Calculated properties

We ran GGA-PBE on In$_3$Ga$_3$As$_5$Sb (space group Cm) (uniaxially strained by +1.5% along [010]) and found that its volume is 27.8 Å³ per atom.
We ran GGA-PBE on CuGaTi2O6 (space group P4/mmm) and found that its formation energy per atom is -1.70 eV atom⁻¹.
We ran r2SCAN+D3(BJ) on MgSn$_5$O$_6$ (space group P4mm) (biaxially strained by +1.6% in the (001) plane, cell otherwise fixed) and found that its average nearest-neighbor distance is 2.172 Å, its shortest Sn–neighbor distance in the first coordination shell is 2.216 Å and its first-shell Sn bond distance (max.) is 2.261 Å.
We ran GGA-PBEsol on V$_4$Co$_4$N (space group Imm2) (uniaxially strained by -1% along [010]) and found that its first-shell N bond distance (max.) is 1.934 Å and its mean lateral strain ε$_{lat}$ is 0.443 %.
When Sc$_3$InGa$_2$N$_6$ (space group Cm) ((001)-plane biaxial strain: +0.75%) is calculated with GGA-PBEsol, the cell length a is 16.24 Å, the length of lattice vector b is 3.173 Å, the c-axis lattice parameter is 5.396 Å, the volumetric mass density is 6.020 g/cm3, the average nearest-neighbor distance is 2.153 Å and the shortest Ga–neighbor distance in the first coordination shell is 2.097 Å.
When LiBi$_8$InTe$_{14}$ (space group P2/m) (uniaxially strained by -3% along [010]) is calculated with GFN1-xTB (tight binding), the volume is 28.7 Å³ per atom.
We ran r²SCAN on NaLi$_2$VF$_6$ (space group P2$_1$/c) and found that its net spin moment is 0.20 Bohr magnetons per atom.
We ran r²SCAN on face-centered cubic Pd and found that its single-crystal elastic constant C44 is 61.21 GPa. Measurements on it find a C44 of 71.73 GPa (fcc, single crystal, 300 K, adiabatic).